Computed values

compound, system, theory, remark, result
"aqueous conversion of [Ca(C4H4O6)(H2O)5] (dodecahedral, singlet, ligand bound by 2 alcohol OH and 1 carboxyl O, protonated at coordinated alcohol O ×2) to [Ca(C4H4O6)(H2O)5] (capped trigonal prismatic, singlet, ligand bound by 2 carboxyl O, protonated at alcohol O ×2)", "ligand, in any protonation state: L-tartrate", PBE0-D3(BJ)/SMD//B3LYP-D4 with no outer waters, not checked against measurements, standard Gibbs energy change at 25 °C -3.1 kJ mol⁻¹
amorphous oxide with a metal composition of In:Ga:Zn = 3:1:1, "O atom (bonded to 4 In at 2.20 to 2.51 Å), defect-free quenched configuration #2", r2SCAN meta-GGA, such values missed their lab check; a learned potential made the glass, C_Q(¹⁷O) 1.31 MHz; asymmetry parameter η of the electric field gradient tensor 0.46